Q: What does r2SCAN+D4 give for the (10-10) surface of Ga2GeS2 (space group P-3m1)?
A: The surface energy is 0.83 J m-2.

Q: What does r2SCAN+rVV10 give for indium gallium aluminum nitride (InGa5Al2N8) (space group I-4m2, no. 119)?
A: The shear modulus μ is 103 GPa and the Young's modulus E is 263 GPa.

Q: What does r2SCAN+rVV10 give for potassium zinc tantalum telluride (K3Zn2TaTe6) (space group I4/mcm, no. 140)?
A: The total magnetic moment per atom is 0.00 μB/atom.

Task: estimate the r2SCAN+U result for Rb6Fe6SnSi17O48 (space group P1, no. 1).
Answer: compression modulus 54 GPa

Q: What does r²SCAN give for the (0001) surface of Be5Se3F10 (space group R-3)?
A: The surface energy is 0.39 J m-2.

Task: estimate the r²SCAN result for Bi2Co2O7 (space group Fd-3m).
Answer: compression modulus 200 GPa

Q: What does r²SCAN give for the (010) surface of TlAg47S24 (space group Pm)?
A: The surface energy is 0.33 J m-2.

Q: What does r2SCAN+rVV10 give for the (21-31) surface of GeTe3 (space group P-3m1)?
A: The surface energy is 0.33 J m-2.

Q: What does PBEsol give for indium gallium tungsten oxide (InGaW3O12) (space group P2_13, no. 198)?
A: The compression modulus is 40 GPa.

Task: estimate the r²SCAN result for rubidium bichromate (space group C2/c, no. 15).
Answer: formation enthalpy -2.03 eV atom⁻¹

Q: What does r²SCAN give for scandium indium sulfide (ScIn3S6) (space group R3, no. 146)?
A: The crystallographic density D_x is 4.38 g/cm3, the energy relative to competing phases is 38 meV/atom and the cohesive energy is 3.98 eV atom⁻¹.

Q: What does r2SCAN+rVV10 give for thallium tin telluride (Tl2Sn2Te3) (space group R-3m, no. 166)?
A: The crystallographic density D_x is 7.41 g/cm3 and the cohesive energy is 3.03 eV atom⁻¹.